{"formula": "α-quartz SiO2(10-10) with 7.6 vicinal silanols per nm²", "case": "etch step (*O)2SiF2 + Cl2(g) → (*O)SiClF2 + *OCl (Cl2 breaking the Si-O back bond; once the site has reacted with 1 HF), supercell cross-section 1.31 nm²", "xc": "HSE06-D3(BJ)//r²SCAN+rVV10 with a CCSD(T) cluster correction", "remark": "not checked against measurements", "reactant adsorption energy (negative if bound) [eV]": -0.33, "reaction energy from separated reactants to product [eV]": 2.24}
{"formula": "monoclinic HfO2", "sg": "P21/c", "case": "Tc on Hf's site, charge +3", "xc": "DFT (r2SCAN)", "remark": "such values missed their lab check", "oxygen 1s initial-state core-level shift (CLS) in binding energy with respect to the pristine crystal, for the one atom with the lower value among 2 inequivalent types 1.8 Å from the center of the defect [eV]": 2.60, "initial-state O 1s core-level binding energy shift relative to the pristine crystal for an atom 1.8 Å from the defect center (higher value of 2 inequivalent site types at that distance) [eV]": 2.94, "oxygen 1s initial-state core-level shift (CLS) in binding energy with respect to the pristine crystal, for the one atom with the lower value among 2 inequivalent types 1.9 Å from the center of the defect [eV]": 1.95, "initial-state O 1s core-level binding energy shift relative to the pristine crystal for an atom 1.9 Å from the defect center (higher value of 2 inequivalent site types at that distance) [eV]": 2.20, "O 1s EB(defective) − EB(pristine) in the initial-state picture for an atom 2.0 Å from the defect centre [eV]": 1.64, "O 1s EB(defective) − EB(pristine) in the initial-state picture for an atom 2.2 Å from the defect centre [eV]": 1.17}
{"formula": "Al7BN8", "sg": "Cm", "case": "Na on Al's site, an ordered alloy, on the 4b site with 4 N neighbours at a mean 1.90 Å", "xc": "DFT (r2SCAN)", "remark": "a lower state may be missing", "no. of unpaired e⁻ (charge -1)": 1, "no. of unpaired e⁻ (charge -2)": 0.0}
{"formula": "CH2 adsorbed on the Ru(0001) surface precovered with 2.0 × 10^14 CH2CHCHCH2/cm²", "case": "cell cross-section 1.02 nm^2", "xc": "RPBE//rev-vdW-DF2", "remark": "the same calculation in rev-vdW-DF2 missed its lab check on clean surfaces", "formation energy referenced to gas-phase CH4 and H2 [eV]": 1.10, "change in adsorbate binding energy from the clean surface (positive = weakened, negative = strengthened) [eV]": 0.16}
{"formula": "SiC", "sg": "F-43m", "case": "in shear on (110) along [001], other stresses relaxed", "xc": "DFT (PBEsol)", "remark": "not checked against measurements", "engineering shear strain at peak shear stress [%]": 28}
{"formula": "amorphous InGaZnO4 with 6.9 OH per nm²", "case": "band of the O-H stretch of OH bonded to In and Zr (mixed with the O-H stretch of OH bonded to Ga; one mode per cell) at the reacting site after the step O-ZrCl3* + H2O → O-ZrCl2(OH)* + HCl (earlier: ZrCl4 binds at O-H and loses Cl as HCl), 1.2 nm² cell", "xc": "rev-vdW-DF2", "remark": "not checked against measurements; one small patch, and a learned potential made the glass; other bonds also changed, which the equation doesn't show; the product may have lower forms", "absolute IR intensity A per cell (E-field perpendicular to the surface) [km/mol]": 0.4}
{"formula": "a-InGaZnO (In:Ga:Zn = 2:1:2)", "case": "O atom (bonded to 2 In and 1 Ga; 3.27 Å from the defect) at an O vacancy with one H 2.2 Å away (charge -1; as H on metal; the missing O was bonded to 1 In and 3 Zn; the metals nearest to the vacant site are Zn at 1.5 Å, In at 1.9 Å, Zn at 2.4 Å, Zn at 2.5 Å and Zn at 3.7 Å)", "xc": "LAK on r²SCAN geometries", "remark": "such values missed their lab check; a learned potential made the glass; metals trap two of the electrons, and in HSE06 such forms are almost never as stable as charge +1", "¹⁷O quadrupolar coupling constant C_Q [MHz]": 4.17}
{"formula": "BN", "sg": "F-43m", "case": "B on N's site, net spin 1 μB at charge -1 and 0 μB at charge -2", "xc": "DD-r²SCAN + one-dimensional multiphonon theory with HSE06 coupling", "remark": "such values missed their lab check badly, and real capture can be far faster", "direct NMP electron capture cross section, 300 K, charge state -1 [cm²]": 1.7e-22}
{"formula": "hydrogenated a-C containing 36 atom % H (C96H54 supercell)", "case": "reaction C-C + HBr → C-Br + H-C of one molecule with one C-C bond, at one 1.58 Å bond picked for a low transition state, with the attacked C bonded to 4 C, and the leaving C to 1 H and 2 C at angles of 110° and 125° to the bond", "xc": "rev-vdW-DF2 on r²SCAN+rVV10 geometries", "remark": "the same calculation in r2SCAN+rVV10 missed its lab check on reaction energies; the glass is a bond-switching model", "ΔEr with respect to the isolated gas molecule and the empty glass host (exothermic if < 0) [eV]": 0.24}
{"formula": "surface reaction HCOOH_ads → HCOO_ads + H_ads on Rh(211) with 2.8 × 10¹⁴ cm⁻² of preadsorbed CH2CHCH2", "case": "cell cross-section 1.07 nm^2", "xc": "harmonic transition-state theory on RPBE//rev-vdW-DF2", "remark": "the reactant is unbound in this method, so this means little", "log10(kf/s⁻¹) at 200 °C": 11.3, "log10(kf/s⁻¹) at 300 °C": 11.6, "log10(kf/s⁻¹) at 400 °C": 11.8}
{"formula": "clean bixbyite In2O3(111) surface", "case": "F atom (in F5Mo; bonded to Mo, and to In of the surface; F-Mo 2.07 Å, F-surface In 2.17 Å) of reacted MoF6 (split into F5MoO (with O from the slab, on In) and F (on In)), θ = 0.56 nm⁻²", "xc": "HSE06 ΔSCF on r²SCAN+rVV10 geometries", "remark": "its lab check passed, but had no case like this; other products may be lower", "F 1s binding energy (referenced to the vacuum level of the adsorbate-free surface, calibrated to one measured line) [eV]": 690.15}
{"formula": "gas-phase dissociative electron attachment e⁻ + Mg(EtCp)(OH) → Mg(EtCp) + OH⁻", "xc": "PBE0-D3(BJ)//ωB97X-D3(BJ)", "remark": "not checked against measurements", "thermochemical onset at 0 K [eV]": 2.86}
{"formula": "Si dangling bond (Si₂Ge back-bonds) near the interface of HfO2/SiO2 with Si0.75Ge0.25(001) strained to the Si lattice", "case": "0.4 Å into the Si0.75Ge0.25 from interface 1, the upper (001) face of Si0.75Ge0.25 against SiO2, total charge 0, reaction: Si-H + H2O → Si-OH + H2", "xc": "r²SCAN+rVV10", "remark": "one path at one site in one model; more than one step, with one saddle converged; not checked against measurements", "TS energy vs. isolated neutral passivated site + H2O(g) [eV]": 1.11}
{"formula": "Si(111), with one OH on each top Si atom", "case": "ordered monolayer of the aminosilane C12H29NSi (O-H* + R-SiMe2(NMe2) → O-SiMe2R* + HNMe2, R = octyl), molecules packed at 2.61 per nm², 1 to a cell", "xc": "optB88-vdW on rev-vdW-DF2 geometries", "remark": "not checked against measurements", "per-molecule reaction energy ΔEr (from the uncoated surface and gaseous reactant, ΔEr < 0 favorable) [eV]": -1.62}
{"formula": "wurtzite AlN with Si on 4.17% of the cation sites and C on 4.17% of the anion sites", "case": "stress-free, one quasi-random Al46Si2C2N46 cell, uniform polarization reversal through the layered hexagonal structure", "xc": "DFT (PBEsol)", "remark": "not checked against measurements", "barrier height for polarization switching [meV per formula unit]": 212.8, "total energy change on polarization reversal with the dopant configuration frozen [meV per formula unit]": 0.9, "Ps along c (ΔP/2) [μC cm⁻²]": 135.5}
{"formula": "INT2 for Ge–Si bond cleavage in Ge(OH)3-SiH3 (SiGe cluster model) by aqueous NH2O⁻", "case": "3 further explicit waters, etchant at 1 mol/L, associative path; at this point: with the bond broken and a new group on the center", "xc": "ωB97M-V/SMD//B3LYP-D4", "central Ge atomic charge (IAO) [e]": 1.76, "charge of the departing Si atom in the intrinsic atomic orbital basis [e]": -0.27}
{"formula": "a-InGaZnO (In:Ga:Zn = 1:3:2)", "case": "O atom (bonded to 3 Ga; 3.02 Å from the defect) at an O vacancy (charge +2; the missing O was bonded to 1 In, 1 Ga and 2 Zn; nearest metals Ga at 1.9 Å, Zn at 2.3 Å, Zn at 2.3 Å, In at 2.8 Å and Zn at 3.4 Å)", "xc": "LAK on r²SCAN geometries", "remark": "such values missed their lab check; a learned potential made the glass", "¹⁷O quadrupolar coupling constant C_Q [MHz]": 5.81}
{"formula": "one adsorbed Pb atom on an Pt(100) substrate", "xc": "transition-state theory on r²SCAN+rVV10", "remark": "this method missed its lab check on barriers", "adatom hop rate per path along the easy diffusion direction at 25 °C [s⁻¹]": 28, "adatom hop rate per path along the easy diffusion direction at 100 °C [s⁻¹]": 4000, "adatom hop rate per path along the easy diffusion direction at 250 °C [s⁻¹]": 1.1e+06, "adatom hop rate per path along the easy diffusion direction at 400 °C [s⁻¹]": 2.6e+07}
{"formula": "cluster of 3 indium atoms on an octahedrally coordinated (1T) PtSe2 monolayer", "case": "most stable configuration found, no reaction with the surface", "xc": "DFT (PBEsol)", "remark": "the same calculation in r2SCAN+rVV10 missed its lab check", "per-atom dissociation energy of the supported cluster into isolated adatoms [eV]": 0.10, "adatom detachment energy (one atom, final state an isolated adatom) [eV]": 0.28, "cluster binding energy per atom with respect to atoms in vacuum (> 0 if bound) [eV]": 2.00}
{"formula": "bare Mo(110)", "case": "ordered monolayer of the phosphonic acid C6H2F5O3P (R-PO(OH)2 → RPO3H* + ½ H2, R = pentafluorophenyl), 4.09 molecules per nm², 2 per cell", "xc": "rev-vdW-DF2", "remark": "not checked against measurements", "per-molecule reaction energy ΔEr (from the uncoated surface and gaseous reactant, ΔEr < 0 favorable) [eV]": -3.21, "ΔE_rxn per unit area (vs uncoated surface + gas, negative if exothermic) [eV/nm²]": -13.1, "φ (uncoated substrate) [eV]": 4.84}
{"formula": "amorphous gallium-zinc oxide (5:1 Ga:Zn)", "case": "Ga atom (with a share of the trapped electrons; neighbours O at 1.87, 1.89 and 1.95 Å; nearest metal Ga at 2.43 Å; 1.6 Å from the defect) at an O vacancy holding one H (charge -1; as H on metal; the missing O was bonded to 3 Ga and 1 Zn; nearest metals Ga at 1.6 Å, Ga at 1.7 Å, Ga at 2.3 Å, Zn at 2.6 Å and Ga at 3.4 Å)", "xc": "LAK ΔSCF on r²SCAN geometries", "remark": "not checked against measurements; a learned potential made the glass; metals trap two of the electrons; without the cell's charged background, about 0.2 eV higher per unit of positive charge", "ΔEB(Ga 2p) with respect to the pristine-film Ga average [eV]": -0.75}
{"formula": "sapphire (Al2O3)", "case": "Re-for-Al substitution (Re_{Al}), charge -1, spin 1/2, about C1 symmetry, nucleus: Al with 6 O at 1.85 to 2.00 Å, 3.55 Å from the atom with the most spin", "xc": "DD-PBE0 on HSE06 geometries", "remark": "the isotropic part lacks core polarization", "isotropic hyperfine parameter a for ²⁷Al [MHz]": 17.1, "axial part b of the aluminum-27 hyperfine interaction (A∥ = A_iso + 2b) [MHz]": 1.26}
{"formula": "InAlP2 (P-4m2) with Zn on 3.12% of the Al sites (3.4×10²⁰ cm⁻³)", "case": "ordered alloy, periodic array of neutral dopants, at the undoped r2SCAN lattice, no spin-orbit coupling", "xc": "DFT (r2SCAN)", "remark": "not checked against measurements", "VBM position above EF in the charged, jellium-compensated undoped cell with the same hole count [eV]": 0.151}
{"formula": "amorphous indium-zinc oxide (5:1 In:Zn)", "case": "Zn atom (bonded to 3 O; to 4 O without the defect; 3.83 Å from the defect) at interstitial H (charge -1; as a hydroxyl; nearest metals Zn at 2.4 Å, In at 2.6 Å, In at 2.6 Å, In at 2.7 Å and In at 2.9 Å)", "xc": "LAK on r²SCAN geometries", "remark": "such values missed their lab check; a learned potential made the glass; metals trap two of the electrons, and in HSE06 such forms are almost never as stable as charge +1; includes a lasting rearrangement of the glass", "C_Q(⁶⁷Zn) [MHz]": -15.1}
{"formula": "orthorhombic Sb2Se3", "sg": "Pnma", "case": "Rh on Sb's site, on the 4c site with 5 Se neighbours at a mean 2.84 Å", "xc": "DD-RSH-CAM", "remark": "this charge state isn't settled", "Rh–Se nearest-neighbour bond length for charge -4 [Å]": 2.42, "Δr(Rh) from the lattice site, q = -4 [Å]": 1.88}
{"formula": "hydroxyl-covered hexagonal La2O3(0001) bearing 10.0 OH groups per square nanometer", "case": "C atom (in C2H3O2; bonded to 2 O and C) of reacted acetic acid (split into C2H3O2 (on La) and H (on O)), θ = 0.83 nm⁻²", "xc": "HSE06 ΔSCF on r²SCAN+rVV10 geometries", "remark": "not checked against measurements; one of several forms of this termination; the surface is metastable, as it has a lower form; other products may be lower; a little less sure, as it converged slowly", "C 1s core-level shift (CLS) from the line of C with bonds to 2 O and to C in gas-phase AcOH [eV]": -2.84}
{"formula": "bilayer CaCl2 of CdI2 type with parallel layers in AbC/BcA stacking", "case": "stacking sequence read from the bottom up, capital letters denote anions", "xc": "rev-vdW-DF2", "remark": "not checked against measurements", "total energy relative to the AbC AbC-stacked bilayer [meV per unit cell]": -11.26, "vertical distance between the nearest atomic planes of adjacent layers [Å]": 2.908, "rigid-layer shear (C) mode frequency [cm^-1]": 23.6, "wavenumber of the rigid-layer breathing mode [cm^-1]": 38.6}
{"formula": "transition state for the gas-phase addition reaction MoO2Cl2 + GeH4 → Mo(GeH3O)(OH)Cl2", "case": "on the singlet surface", "xc": "ωB97X-D3(BJ)", "absolute value of the imaginary frequency [cm^-1]": 896, "length of the additional Mo-Ge bond between the two reactants [Å]": 3.48, "Mo–Ge Mayer BO (additional inter-reactant bond)": 0.29, "length of the additional Mo-H bond between the two reactants [Å]": 2.34, "Mo–H Mayer BO (additional inter-reactant bond)": 0.12, "Hirshfeld group charge Q of the atoms originating from the first reactant [e]": -0.11}
{"formula": "a-InGaZnO (In:Ga:Zn = 3:2:1)", "case": "O atom (bonded to 3 In and 1 Ga; 2.98 Å from the defect) at an O vacancy (charge +2; the missing O was bonded to 3 In and 1 Ga; nearest metals In at 2.3 Å, In at 2.4 Å, Ga at 2.4 Å, In at 2.5 Å and Ga at 3.7 Å)", "xc": "LAK on r²SCAN geometries", "remark": "such values missed their lab check; a learned potential made the glass", "¹⁷O quadrupolar coupling constant C_Q [MHz]": -1.80}
{"formula": "clean (0001) surface of cobalt", "case": "Cl atom (in Cl3OW; bonded to W, and to 2 Co of the surface) of reacted WOCl4 (split into Cl3OW (on Co) and Cl (on Co)), θ = 1.19 nm⁻²", "xc": "RPBE ΔSCF on r²SCAN+rVV10 geometries", "remark": "not checked against measurements; other products may be lower", "Cl 2p3/2 binding energy shift relative to Cl bonded to W in gas-phase WOCl4 (work function of the adsorbate-free surface added) [eV]": -2.19}
{"formula": "β-Si3N4(0001) with 6.0 NH2 and 6.0 NH per nm²", "case": "reaction N-Ti(NMe2)3* + N2H4 → N-Ti(NMe2)2(NHNH2)* + HNMe2 (co-reactant's ligand exchange; following N-H* + Ti(NMe2)4 → N-Ti(NMe2)3* + HNMe2; the grafted Ti is bonded to one NH of the surface), 1.50 nm² cell", "xc": "HSE06-D3(BJ)//r²SCAN+rVV10 with a CCSD(T) cluster correction", "remark": "not checked against measurements", "reactant adsorption energy (negative if bound) [eV]": -0.68, "reaction energy with reactants and products at infinite separation [eV]": 0.00, "reaction energy ΔE from non-interacting reactants to adsorbed products, desorption not included [eV]": 0.03, "energy required to desorb the gaseous product [eV]": -0.03}
{"formula": "O-vacancy defect near the HfO2(100) (orthorhombic)/Al2O3 (amorphous) interface", "case": "orthorhombic HfO2, 5.9 Å from interface 1, Hf CN = 3", "xc": "hybrid DFT (HSE06)", "remark": "one site in one model", "integrated spin density in charge state 0 [μB]": 0.00, "nearest Hf–Hf spacing across the vacancy for q = 0 [Å]": 3.41}